Calculated properties

* an NbOI2-type monolayer of NbOI2 in its polar form, doped by two symmetric gates, carriers at 300 K, atoms held fixed: PBEsol with spin-orbit coupling (remark: not checked against measurements; rough if the carriers fill a light pocket) Fermi level position with respect to the VBM for 10×10¹³ holes/cm² -119 meV, Fermi level position with respect to the VBM for 3×10¹³ holes/cm² -33 meV, Fermi level position with respect to the VBM for 1×10¹³ holes/cm² 10 meV, μ − E_CBM at an areal electron density of 1×10¹³ cm⁻² 63 meV, μ − E_CBM at an areal electron density of 3×10¹³ cm⁻² 126 meV
* SnS-type monolayer of SnS in its polar form, doped by two symmetric gates, carriers at 300 K, atoms held fixed: r2SCAN+rVV10 (remark: not checked against measurements; rough if the carriers fill a light pocket) Fermi level position with respect to the VBM for 10×10¹³ holes/cm² -156 meV, Fermi level position with respect to the VBM for 3×10¹³ holes/cm² -52 meV, Fermi level position with respect to the VBM for 1×10¹³ holes/cm² -4 meV, μ − E_CBM at an areal electron density of 1×10¹³ cm⁻² 14 meV, μ − E_CBM at an areal electron density of 3×10¹³ cm⁻² 70 meV
* CuInP2S6-type monolayer of CuInP2Se6 in its polar form, the polar form is taken with its dipole pointing up, doped by two symmetric gates, carriers at 300 K, atoms held fixed: DFT-LDA (remark: not checked against measurements; rough if the carriers fill a light pocket) Fermi level position with respect to the VBM for 10×10¹³ holes/cm² -184 meV, Fermi level position with respect to the VBM for 3×10¹³ holes/cm² -69 meV, Fermi level position with respect to the VBM for 1×10¹³ holes/cm² -11 meV, μ − E_CBM at an areal electron density of 1×10¹³ cm⁻² 153 meV, μ − E_CBM at an areal electron density of 3×10¹³ cm⁻² 375 meV
* SnS-type monolayer of GeS in its polar form, doped by two symmetric gates, carriers at 300 K, atoms held fixed: r2SCAN+rVV10 (remark: not checked against measurements; rough if the carriers fill a light pocket) Fermi level position with respect to the VBM for 10×10¹³ holes/cm² -210 meV, Fermi level position with respect to the VBM for 3×10¹³ holes/cm² -67 meV, Fermi level position with respect to the VBM for 1×10¹³ holes/cm² -11 meV, μ − E_CBM at an areal electron density of 1×10¹³ cm⁻² 9 meV, μ − E_CBM at an areal electron density of 3×10¹³ cm⁻² 80 meV
* α-In2Se3-type monolayer of In2S3 in its polar form, the polar form is taken with its fourfold metal below and sixfold above, doped by two symmetric gates, carriers at 300 K, atoms held fixed: GGA-PBEsol (remark: not checked against measurements; rough if the carriers fill a light pocket) Fermi level position with respect to the VBM for 10×10¹³ holes/cm² -23 meV, Fermi level position with respect to the VBM for 3×10¹³ holes/cm² 20 meV, Fermi level position with respect to the VBM for 1×10¹³ holes/cm² 52 meV, μ − E_CBM at an areal electron density of 1×10¹³ cm⁻² 87 meV, μ − E_CBM at an areal electron density of 3×10¹³ cm⁻² 264 meV